Formula	Space group	Method	Result
Pt2IrTe6	P-31m, No. 162	r²SCAN+rVV10	R(450 nm) 55 %; R(550 nm) 56 %; R(633 nm) 54 %; R(650 nm) 54 %
cesium hexafluoroplatinate(IV)	P-3m1, No. 164	r²SCAN	splitting of the top two valence bands 0.00 eV
silicon oxide phosphate	R-3, No. 148	r²SCAN shifted to the HSE06 gap	direct absorption edge (α = 1 μm⁻¹) 9.07 eV; calculated onset energy in excess of the band gap Eg 1.22 eV; direct absorption edge (α = 10 μm⁻¹) 9.88 eV; α_direct at λ = 589 nm 0.00 per μm; ideal PCE at 0.5 μm absorber thickness (direct transitions only) 0.0 %
CaAg4Zn	Pmma	r²SCAN	orbital-resolved DOS at EF for Ca 3d (eV⁻¹ per Ca atom) 0.50; orbital-resolved DOS at EF for Ag 4d (eV⁻¹ per Ag atom) 0.044; orbital-resolved DOS at EF for Zn 3d (eV⁻¹ per Zn atom) 0.004
NaUVO6	P2_1/c, No. 14	r²SCAN shifted to the HSE06 gap	long-wavelength limit of the optical refractive index n∞ 1.98; high-frequency dielectric constant 3.92; refractive index n (λ = 589 nm) 2.04; optical birefringence (λ → ∞) 0.070; birefringence at 589 nm 0.064; Abbe number (νd) 21
BaMgIrO6	P312, No. 149	r²SCAN	Weiss temperature -47 K
ZnSiTeO6	P-31c, No. 163	r²SCAN+SOC	valence-band spin-splitting energy 0.00 meV; VB spin-splitting coefficient α 0.00 eV Å; spin-splitting energy ΔE (CB) 0.00 meV; coefficient α of the linear-in-k spin splitting in the conduction band 0.00 eV Å
Fr4CdBi2	R-3m, No. 166	r²SCAN+rVV10	mn* parallel to the (001) plane 0.19 m0; electron effective mass along the c axis 0.22 m0
ScHf2Pt2	P4/mbm, No. 127	r²SCAN	N(EF) 0.77 per eV per atom
ordered RuSn0.5Si0.5	P4/mmm, No. 123	HSE	calculated electronic band gap 0.0 eV
BiHgO2Cl	P21/m	r²SCAN+rVV10	electron mass 2° off the a-axis 0.57 m0; electron effective mass along the b axis 1.1 m0; electron effective mass me* at 2° from the (001) normal 3.9 m0
SrAu4Si2	Cmmm, No. 65	r²SCAN	bulk modulus B0 96 GPa
(HBr)(HI)	Cm	r²SCAN+rVV10	average electron effective mass 0.59 m0
C17H12FNO	P-1, No. 2	r²SCAN+rVV10	elastic constant C44 4.6 GPa; elastic constant C55 5.6 GPa; elastic constant C66 9.1 GPa; elastic constant C14 0.2 GPa; elastic constant C15 1.0 GPa; elastic constant C16 1.3 GPa
CaTa6C3S6	C2/m, No. 12	r²SCAN	unscreened free-carrier plasma energy ħω_p 4.07 eV; lowest unscreened intraband plasma energy over electric-field directions 0.57 eV; lowest volume plasmon energy Ep 1.78 eV; transparency bandwidth above the plasmon resonance 0.00 eV; solar absorptivity of the opaque material 54 %; T_vis of a 10 nm film 58 %
Sc4Os7Ge6	Im-3m, No. 229	r²SCAN	ħω_p 2.35 eV; Fermi-surface rms average of vF 1.92 ×10⁵ m/s; ρ0λ product 19.0 ×10⁻¹⁶ Ω m²; spin polarization of the current -12 %